First-principles data

An O atom (bonded to 1 In and 3 Zn; 3.00 Å from the defect) at interstitial H (charge -1; as H on metal; nearest metals In at 1.8 Å, Zn at 1.8 Å, Ga at 2.8 Å, In at 2.9 Å and Zn at 3.0 Å) in amorphous indium gallium zinc oxide with an atomic ratio of In:Ga:Zn = 4:2:3 was studied in r2SCAN (remark: not checked against measurements; a learned potential made the glass; usually not the lowest form at this charge; without the cell's charged background, about 0.2 eV higher per unit of positive charge; with the core hole its sign may differ), where its initial-state oxygen 1s core-electron binding energy minus its mean value in the film without defects equals 0.05 eV and its O 1s BE shift (initial state only, same atom, defective minus pristine) equals -0.14 eV.
An O atom (bonded to 2 In and 2 Zn; 3.66 Å from the defect) at interstitial H (charge -1; as a hydroxyl; nearest metals In at 2.6 Å, In at 2.7 Å, In at 2.9 Å, Ga at 3.1 Å and In at 3.3 Å) in InGaZnO₄ (amorphous, low density, 5.53 g/cm³) was studied in r2SCAN (remark: not checked against measurements; a learned potential made the glass; metals trap two of the electrons, and in HSE06 such forms are almost never as stable as charge +1; without the cell's charged background, about 0.2 eV higher per unit of positive charge; with the core hole its sign may differ), where its initial-state oxygen 1s core-electron binding energy minus its mean value in the film without defects equals -0.28 eV and its O 1s BE shift (initial state only, same atom, defective minus pristine) equals -0.20 eV.